Computed values

- two-atom system of uncharged Ne and Cu in free space, lowest electronic state found, relative to the separated-atom limit: scalar-relativistic CCSD(T) (remark: not checked against measurements) two-body interaction energy at 1 Å separation 43.83 eV, two-body interaction energy at 1.1 Å separation 26.26 eV, two-body interaction energy at 1.2 Å separation 15.83 eV, two-body interaction energy at 1.3 Å separation 9.705 eV, two-body interaction energy at 1.5 Å separation 3.700 eV, two-body interaction energy at 1.6 Å separation 2.421 eV
- an isolated pair of neutral Tc and Ag atoms, lowest electronic state found, relative to the separate atoms: scalar-relativistic r2SCAN (remark: not checked against measurements) two-body interaction energy at 0.8 Å separation 563.0 eV, two-body interaction energy at 0.9 Å separation 334.6 eV, two-body interaction energy at 1 Å separation 205.5 eV
- an isolated pair of neutral V and Re atoms, lowest electronic state found, relative to the separate atoms: scalar-relativistic CCSD(T) (remark: not checked against measurements; lacks spin-orbit coupling, which matters here) two-body interaction energy at 1.6 Å separation -0.935 eV
- two-atom system of uncharged Ar and Ru in free space, lowest electronic state found, relative to the separated-atom limit: scalar-relativistic MP2 (remark: not checked against measurements) two-body interaction energy at 0.3 Å separation 5612.8 eV, two-body interaction energy at 0.35 Å separation 3895.1 eV, two-body interaction energy at 0.4 Å separation 2703.9 eV, two-body interaction energy at 0.45 Å separation 1935.7 eV, two-body interaction energy at 0.5 Å separation 1426.3 eV, two-body interaction energy at 0.6 Å separation 823.3 eV
- two-atom system of uncharged Mg and Ba in free space, lowest electronic state found, relative to the separated-atom limit: scalar-relativistic ωB97M-V (remark: not checked against measurements) two-body interaction energy at 1.1 Å separation 90.32 eV, two-body interaction energy at 1.2 Å separation 66.38 eV, two-body interaction energy at 1.3 Å separation 48.79 eV, two-body interaction energy at 1.4 Å separation 35.66 eV, two-body interaction energy at 1.5 Å separation 26.06 eV, two-body interaction energy at 1.6 Å separation 19.13 eV
- two-atom system of uncharged Na and Sr in free space, lowest electronic state found, relative to the separated-atom limit: scalar-relativistic MP2 (remark: not checked against measurements) two-body interaction energy at 0.3 Å separation 3282.5 eV, two-body interaction energy at 0.35 Å separation 2237.9 eV, two-body interaction energy at 0.4 Å separation 1588.9 eV, two-body interaction energy at 0.45 Å separation 1169.4 eV, two-body interaction energy at 0.5 Å separation 882.8 eV, two-body interaction energy at 0.6 Å separation 511.7 eV
- two-atom system of uncharged Ru and Cs in free space, lowest electronic state found, relative to the separated-atom limit: scalar-relativistic MP2 (remark: not checked against measurements) two-body interaction energy at 0.8 Å separation 668.8 eV, two-body interaction energy at 0.9 Å separation 425.7 eV, two-body interaction energy at 1 Å separation 272.9 eV, two-body interaction energy at 1.1 Å separation 174.1 eV, two-body interaction energy at 1.2 Å separation 111.7 eV, two-body interaction energy at 1.3 Å separation 71.71 eV
- two-atom system of uncharged Br and Hg in free space, lowest electronic state found, relative to the separated-atom limit: scalar-relativistic r2SCAN (remark: not checked against measurements) two-body interaction energy at 0.8 Å separation 621.7 eV, two-body interaction energy at 0.9 Å separation 382.4 eV, two-body interaction energy at 1 Å separation 237.6 eV, two-body interaction energy at 1.1 Å separation 149.9 eV, two-body interaction energy at 1.2 Å separation 96.01 eV, two-body interaction energy at 1.3 Å separation 62.13 eV
- two-atom system of uncharged Xe and Re in free space, lowest electronic state found, relative to the separated-atom limit: scalar-relativistic Hartree-Fock (remark: not checked against measurements; lacks spin-orbit coupling, which matters here) two-body interaction energy at 1.2 Å separation 149.6 eV, two-body interaction energy at 1.3 Å separation 102.2 eV, two-body interaction energy at 1.4 Å separation 70.17 eV, two-body interaction energy at 1.5 Å separation 48.44 eV, two-body interaction energy at 1.6 Å separation 33.95 eV, two-body interaction energy at 1.8 Å separation 17.18 eV
- two-atom system of uncharged Ti and Xe in free space, lowest electronic state found, relative to the separated-atom limit: scalar-relativistic CCSD(T) (remark: not checked against measurements) two-body interaction energy at 2.8 Å separation 0.577 eV, two-body interaction energy at 3 Å separation 0.376 eV
- two-atom system of uncharged Be and Lu in free space, lowest electronic state found, relative to the separated-atom limit: scalar-relativistic LDA (remark: not checked against measurements) two-body interaction energy at 0.15 Å separation 8509.3 eV, two-body interaction energy at 0.2 Å separation 4700.9 eV, two-body interaction energy at 0.25 Å separation 2840.3 eV, two-body interaction energy at 0.3 Å separation 1842.6 eV, two-body interaction energy at 0.35 Å separation 1252.5 eV, two-body interaction energy at 0.4 Å separation 874.6 eV
- two-atom system of uncharged Fe and Re in free space, lowest electronic state found, relative to the separated-atom limit: scalar-relativistic MP2 (remark: not checked against measurements) two-body interaction energy at 0.3 Å separation 10659.7 eV, two-body interaction energy at 0.35 Å separation 7059.0 eV
- two-atom system of uncharged Mo and Tc in free space, lowest electronic state found, relative to the separated-atom limit: scalar-relativistic LDA (remark: not checked against measurements) two-body interaction energy at 0.3 Å separation 10692.8 eV, two-body interaction energy at 0.35 Å separation 7289.1 eV, two-body interaction energy at 0.4 Å separation 5142.6 eV, two-body interaction energy at 0.45 Å separation 3605.1 eV, two-body interaction energy at 0.5 Å separation 2601.9 eV, two-body interaction energy at 0.6 Å separation 1466.9 eV
- two-atom system of uncharged S and Se in free space, lowest electronic state found, relative to the separated-atom limit: scalar-relativistic CCSD(T) (remark: not checked against measurements) two-body interaction energy at 0.4 Å separation 1980.9 eV, two-body interaction energy at 0.45 Å separation 1465.4 eV, two-body interaction energy at 0.5 Å separation 1093.4 eV, two-body interaction energy at 0.6 Å separation 602.9 eV, two-body interaction energy at 0.7 Å separation 353.9 eV, two-body interaction energy at 0.8 Å separation 222.4 eV
- an isolated pair of neutral Ca and Os atoms, lowest electronic state found, relative to the separate atoms: scalar-relativistic PBE0 (remark: not checked against measurements; lacks spin-orbit coupling, which matters here) two-body interaction energy at 1 Å separation 136.0 eV, two-body interaction energy at 1.1 Å separation 83.80 eV, two-body interaction energy at 1.2 Å separation 51.57 eV, two-body interaction energy at 1.3 Å separation 31.21 eV, two-body interaction energy at 1.4 Å separation 18.36 eV, two-body interaction energy at 1.5 Å separation 10.43 eV
- two-atom system of uncharged H and Bi in free space, lowest electronic state found, relative to the separated-atom limit: scalar-relativistic LDA (remark: not checked against measurements) two-body interaction energy at 0.07 Å separation 8885.9 eV, two-body interaction energy at 0.1 Å separation 5054.3 eV, two-body interaction energy at 0.125 Å separation 3444.2 eV, two-body interaction energy at 0.15 Å separation 2452.3 eV, two-body interaction energy at 0.2 Å separation 1369.7 eV, two-body interaction energy at 0.25 Å separation 851.1 eV